Calculated properties

Crystal  Symmetry  System  Functional  Remark  Result
bilayer of MoSSe (S-Mo-Se from the bottom) sliding from AbA BaB to AbA CbC stacking  -  stacking listed bottom to top, anions in uppercase  HSE06-D3(BJ) on r²SCAN+rVV10 geometries  not checked against measurements  change in the electrostatic potential step (vacuum above minus below) -14.2 mV; switchable 2D polarization (half the magnitude of the change in the vertical dipole per area) 0.063 pC/m
amorphous InGaZnO_x (In/Ga/Zn molar ratio 3/2/1)  -  O atom (bonded to 2 In and 1 Zn; 3.36 Å from the defect) at an O vacancy holding one H (charge -1; as H on metal; the missing O was bonded to 2 In and 2 Ga; nearest metals Ga at 2.0 Å, In at 2.1 Å, In at 2.2 Å, Ga at 2.2 Å and In at 3.5 Å)  r2SCAN meta-GGA  such values missed their lab check; a learned potential made the glass; metals trap two of the electrons, and in HSE06 such forms are almost never as stable as charge +1  quadrupole coupling C_Q of ¹⁷O 4.79 MHz; field-gradient asymmetry η 0.44
low-density a-InGaZnO4 model with ρ = 5.53 g·cm⁻³  -  nearest metal to an H on metal at interstitial H (charge -1)  r2SCAN meta-GGA  such values missed their lab check; a learned potential made the glass; most sites include a lasting rearrangement of the glass; most sites probably have a lower form  size of the quadrupole coupling C_Q of ⁷¹Ga (mean over 7 sites where that is Ga) 21.1 MHz; size of the quadrupole coupling C_Q of ⁷¹Ga (lowest of 7 sites where that is Ga) 7.6 MHz; size of the quadrupole coupling C_Q of ⁷¹Ga (highest of 7 sites where that is Ga) 34.0 MHz; scatter (1σ) of the size of the quadrupole coupling C_Q of ⁷¹Ga (over 7 sites where that is Ga) 9.2 MHz; size of the quadrupole coupling C_Q of ⁷¹Ga (mean over the 3 sites where it's bonded to 3 O and 1 H) 29.3 MHz; size of the quadrupole coupling C_Q of ⁷¹Ga (mean over the 4 sites where it's bonded to 4 O and 1 H) 14.9 MHz
layered hexagonal phase of AlN with a gallium cation fraction of 8.33%, constrained to stay flat  -  zero external stress, random alloy modelled by one Al44Ga4N48 SQS  r2SCAN meta-GGA  -  lattice constant a 3.294 Å; lattice constant c 4.184 Å
MoOCl3 adsorbed on Mo(110) already carrying 5.3 O adatoms per square nanometre  -  1.12 nm² surface supercell  r²SCAN+rVV10//rev-vdW-DF2  the same calculation in rev-vdW-DF2 missed its lab check on clean surfaces; it may split as it lands  adsorption energy (negative if bound) -4.77 eV
otherwise unpassivated Si(001)-2×1 surface  -  band of the Si-Cl stretch of Cl bonded to Si (mixed with the motion of the slab's own bonds; one mode per cell) at the reacting site before the step Cl* + H* → HCl(g) (at neighbouring atoms of two dimers in one row (Si-Cl and Sn-H)), 2.4 nm² supercell  rev-vdW-DF2  -  harmonic wavenumber 508 cm-1
3C-SiC  F-43m  P on C's site, charge +1, no free-carrier scattering, 1e20 defects/cm³  PBEsol (partly with r²SCAN force constants) + T-matrix and Boltzmann transport  the same calculation in r2SCAN missed its lab check on dopants that give free carriers  mean phonon-defect scattering rate from the mass change alone (2 THz) 0.036 ns⁻¹; mean phonon-defect scattering rate from the mass change alone (3 THz) 0.20 ns⁻¹; mean phonon-defect scattering rate from the mass change alone (4 THz) 0.76 ns⁻¹; mean phonon-defect scattering rate from the mass change alone (6 THz) 6.5 ns⁻¹; mean phonon-defect scattering rate from the mass change alone (8 THz) 29 ns⁻¹; mean phonon-defect scattering rate from the mass change alone (12 THz) 14 ns⁻¹
unimolecular decomposition of NiI2(g) to NiI(g) and I(g)  -  -  PBE0-D3(BJ)//ωB97X-D3(BJ)  not checked against measurements  bond dissociation energy at 0 K 2.55 eV
solid Ru(C6H8)(C6H6) (C6H8 has SMILES C1=CCCC=C1)  -  crystallizing as discrete molecules in P212121, with Z = 4 for the primitive cell  rev-vdW-DF2  this method missed its lab check on differences between like compounds  change in zero-point energy on sublimation -3.6 kJ/mol
surface reaction CH3N(CH3)CH2C(CH2)O_ads → CH3N(CH2)CH2C(CH2)O_ads + H_ads on single-crystal Cu(111)  -  -  harmonic transition-state theory on RPBE//rev-vdW-DF2  -  log10 of the forward rate constant in s⁻¹ (200 °C) 4.0; log10 of the forward rate constant in s⁻¹ (300 °C) 5.5; log10 of the forward rate constant in s⁻¹ (400 °C) 6.6; log10 of the backward rate constant in s⁻¹ (300 °C, per site at unit coverages) 13.1
scandium trialuminide  Pm-3m  vacancy-mediated Zn diffusion, Al-site species + V_Al pair, chemical-potential range cut off by elemental precipitation or spontaneous vacancies, stability against other compounds not imposed  PBEsol on r²SCAN geometries  the same calculation in r2SCAN missed its lab check; diffusion in real samples may be far faster  activation energy of diffusion with equilibrium vacancies (Al-rich) 2.62 eV; activation energy of diffusion with equilibrium vacancies (Sc-rich) 1.99 eV
beta-silicon nitride  -  C(Si)–B(Si) complex, charge 0, spin 1/2, about C1 symmetry, nucleus: Si with 4 N at 1.72 to 1.73 Å, 1.72 Å from the atom with the most spin, the lower in isotropic coupling's size of 2 such  DD-PBE0 on HSE06 geometries  the isotropic part lacks core polarization  isotropic ²⁹Si hyperfine coupling a 30.4 MHz; axial ²⁹Si hyperfine coupling b (A∥ = a + 2b) 0.69 MHz
amorphous In-Ga-Zn oxide (In:Ga:Zn = 4:2:3)  -  O atom (bonded to 1 In, 1 Ga and 1 Zn; 3.48 Å from the defect) at an O vacancy holding one H (charge +1; as H on metal; the missing O was bonded to 2 In and 2 Zn; nearest metals In at 2.0 Å, Zn at 2.2 Å, In at 2.3 Å, Zn at 2.6 Å and In at 3.4 Å)  r2SCAN meta-GGA  such values missed their lab check; a learned potential made the glass  quadrupole coupling C_Q of ¹⁷O 4.97 MHz; field-gradient asymmetry η 0.46
(100)-oriented AgCl surface  -  reaction Ag(CH3)* → Ag vacancy + Ag(CH3)(g) at a top Ag atom (originally bonded to 4 Cl), surface unit cell of 1.81 nm²  RPBE//r²SCAN+rVV10  not checked against measurements; includes a rearrangement of the surface; the whole slab distorted, so it may not be the real surface  desorption energy of the etch product 0.76 eV
antiparallel-stacked HfSe2 bilayer (interlayer sliding, AbC AcB → AbC BaC)  -  stacking listed bottom to top, anions in uppercase  rev-vdW-DF2  the same calculation in r2SCAN+rVV10 missed its lab check; sensitive to the choice of valence shells  width of a shear domain wall (Frenkel-Kontorova model) 4.45 nm
initially unpassivated ruthenium (0001) surface with oxygen adsorbed to an areal density of 4.0 atoms/nm²  -  surface unit cell of 0.76 nm²  r²SCAN+rVV10  -  number of broken back bonds in the cell 0.0